Computed values

monoclinic Ag$_3$CuPO$_4$ [No. 14] / the learned potential PET-MAD, at its own relaxed structure and not DFT's / volume V after geometry optimisation with a machine-learned force field 13.28 Å3/atom / MLIP formation energy (MLIP-relaxed structures) -1.090 eV atom⁻¹ / machine-learned force field energy above the hull of competing phases at MLFF-optimised geometries 37 meV/atom
cubic Sr$_2$OS$_2$ [No. 216] / the learned potential PET-MAD, at its own relaxed structure and not DFT's / volume V after geometry optimisation with a machine-learned force field 23.61 Å3/atom / MLIP formation energy (MLIP-relaxed structures) -2.400 eV atom⁻¹ / machine-learned force field energy above the hull of competing phases at MLFF-optimised geometries 68 meV/atom
triclinic Cu$_2$ZrGeO$_6$ [No. 2] / the learned potential PET-MAD, at its own relaxed structure and not DFT's / volume V after geometry optimisation with a machine-learned force field 11.47 Å3/atom / MLIP formation energy (MLIP-relaxed structures) -1.848 eV atom⁻¹ / machine-learned force field energy above the hull of competing phases at MLFF-optimised geometries 122 meV/atom
tetragonal YIF$_8$ [No. 119] / the learned potential PET-MAD, at its own relaxed structure and not DFT's / volume V after geometry optimisation with a machine-learned force field 13.24 Å3/atom / MLIP formation energy (MLIP-relaxed structures) -2.625 eV atom⁻¹ / machine-learned force field energy above the hull of competing phases at MLFF-optimised geometries 159 meV/atom
monoclinic Al$_3$O$_5$H [No. 12] / the learned potential PET-MAD, at its own relaxed structure and not DFT's / volume V after geometry optimisation with a machine-learned force field 8.57 Å3/atom / MLIP formation energy (MLIP-relaxed structures) -2.850 eV atom⁻¹ / machine-learned force field energy above the hull of competing phases at MLFF-optimised geometries 98 meV/atom
hexagonal Co$_2$WN$_2$ [No. 194] / the learned potential PET-OMATPES, at its own relaxed structure and not DFT's / volume V after geometry optimisation with a machine-learned force field 10.23 Å3/atom / MLIP formation energy (MLIP-relaxed structures) -0.157 eV atom⁻¹ / machine-learned force field energy above the hull of competing phases at MLFF-optimised geometries 94 meV/atom
monoclinic Y$_2$C$_3$ [No. 12] / the learned potential PET-MAD, at its own relaxed structure and not DFT's / volume V after geometry optimisation with a machine-learned force field 13.95 Å3/atom / MLIP formation energy (MLIP-relaxed structures) -0.362 eV atom⁻¹ / machine-learned force field energy above the hull of competing phases at MLFF-optimised geometries 111 meV/atom